Computed values

With r²SCAN, we obtain for CoGa4Al (I4/mcm) an average volume per atom of 15.3 Å3/atom.

Calculations on intermetallic FeOs₂Al₂ (I4/mmm, tetragonal) with r²SCAN yield a net magnetization of 0.00 Bohr magnetons per atom.

With r²SCAN, we obtain for the thorium beryllium silicide Th₂BeSi (Pmmm, orthorhombic) a shear modulus of elasticity of 57 GPa and a Young modulus of 140 GPa.

With r²SCAN, we obtain for the (112) surface of Fe2RhPd (I4/mmm) a surface formation energy of 1.94 J/m².

Calculations on intermetallic LaMgCu₄ (F4̄3m, cubic) with the RPA on formation and cohesion (on r2SCAN's orbitals) yield a compound formation energy from RPA total energies of -0.16 eV per atom.

With r²SCAN, we obtain for In₂ZnSiN₄ (Pna2₁, orthorhombic) a theoretical density of 6.21 g/cm^3, an E_hull (compound itself excluded from the hull) of 30 meV per atom and a cohesive energy of 4.27 eV per atom.

Experiment gives CdSe (P63mc) a cohesive energy of 484 kJ/mol (heats of formation). Experiment gives CdSe (cadmoselite, wurtzite type, P63mc) a density of 5.66 g/cm³ (X-ray density). Calculations on cadmium(II) selenide (CdSe) (P3₂21, trigonal) with r2SCAN+rVV10 yield a theoretical density of 6.58 g/cm^3 and a cohesive energy of 2.68 eV per atom.

Calculations on tungsten(V) oxide (W₂O₅) (C2/c, monoclinic) with r2SCAN+U yield an incompressibility of 135 GPa.

With r2SCAN+rVV10, we obtain for the (112) surface of cesium strontium cadmium iodide Cs₂SrCdI₆ (I4/m, tetragonal) a surface formation energy of 0.27 J/m².

Calculations on the (112̄0) surface of thallium tungsten oxide Tl₂WO₆ (P321, trigonal) with r²SCAN yield a surface formation energy of 0.80 J/m².

In the lab, InSb (F-43m) shows a formation enthalpy of -31.13 kJ/mol (298 K). With r2SCAN+rVV10, we obtain for indium monoantimonide (InSb) (R3̄m, rhombohedral) an E_f of -0.10 eV per atom.

Calculations on the copper hafnium vanadium oxide CuHfVO₅ (P1, triclinic) with r²SCAN yield a theoretical density of 7.30 g/cm^3, an E_hull (compound itself excluded from the hull) of 53 meV per atom and a cohesive energy of 6.22 eV per atom.

Calculations on V3Fe8Ni12B6 (Fm-3m) with r²SCAN yield a maximum local magnetic moment of 2.36 μ_B, a net magnetization of 0.69 T and an absolute value of the spin polarization at E_F of 18 %.

Calculations on the cesium silver iodide Cs₃AgI₂ (P3̄m1, trigonal) with r²SCAN yield a net magnetization of 0.00 Bohr magnetons per atom.

Calculations on Ti2MnNiSi2 (P21/m) with r2SCAN+rVV10 yield a maximum local magnetic moment of 2.76 μ_B, a net magnetization of 0.00 T, an absolute value of the spin polarization at E_F of 0.00 % and an energy of the lowest non-ferromagnetic order relative to the ferromagnetic state of -57 meV per magnetic atom.

With PBEsol+DMFT at 600 K with U = 6.1 eV and a fixed double counting, we obtain for intermetallic Sc₃VFe₅ (R3̄m, rhombohedral) (u: 6.1, double counting: fixed, bands: pbesol, kelvin: 600) a magnetic-ion PDOS normalized to the total DOS at the poorer DMFT gap edge (0 when the gap is absent or determined by a wide band) of 0.00 %.

Calculations on astatine (At) (Cmcm, orthorhombic) (nonmagnetic calculation) with r2SCAN+rVV10 yield a theoretical density of 7.71 g/cm^3.

Calculations on intermetallic Nb₂Fe₃Zn (P6₃/mmc, hexagonal) with r2SCAN+rVV10 yield a maximum local magnetic moment of 2.35 μ_B, a net magnetization of 0.00 T, an absolute value of the spin polarization at E_F of 0.00 % and an energy of the lowest non-ferromagnetic order relative to the ferromagnetic state of -53 meV per magnetic atom.

With r²SCAN, we obtain for the (114) surface of rhodium iron antimonide Rh₂FeSb (I4/mmm, tetragonal) a surface formation energy of 1.37 J/m².

Calculations on the copper vanadium sulfide Cu₃VS₃ (R3c, rhombohedral) with r2SCAN+rVV10 yield an average volume per atom of 16.5 Å3/atom.

With r²SCAN, we obtain for SrZr2O5 (Cmme) a net magnetization of 0.00 Bohr magnetons per atom.

Calculations on the cesium silver zinc arsenide Cs₅Ag₅ZnAs₄ (P2₁/m, monoclinic) with HSE06 yield a calculated E_g of 2.05 eV.

With r²SCAN, we obtain for ZnRb₅GeBr₃ (P4/mmm, tetragonal) an average volume per atom of 42.7 Å3/atom.

With the RPA on formation and cohesion (on r2SCAN's orbitals), we obtain for the lead indium sulfide PbIn₂S₄ (Pnma, orthorhombic) (remark: from fcc In) a compound formation energy from RPA total energies of -0.74 eV per atom.